Simulation summary

We ran HSE06@PBE on a (110)-oriented cubic CsKS surface (space group F-43m, #216) (10.9 Å film) and found that its calculated band gap is 2.6 eV.
We ran PBE on a neutral vacant oxygen site (site 6 of 8) in monoclinic Hf2ZrTiO8 (space group Pm, #6) (24-atom cell) and found that its mean outward shift of the defect site's first shell of neighbours is -0.114 Å and its largest shift of a host atom is 0.182 Å.
When trigonal SrBaPbF6 (space group P3m1, #156) is calculated with WC (remark: doubtful: it includes the strain energy of another functional's geometry), the energy of mixing from SrBa2F6 and SrPb2F6 in the P-3m1 structure is 2.806 meV/atom.
When a neutral indium-on-aluminum antisite defect (next to 4 P) in orthorhombic In2Al2P3As (space group Amm2, #38) (32-atom cell, from the pure elements) is calculated with PBE, the formation energy is 0.7 eV.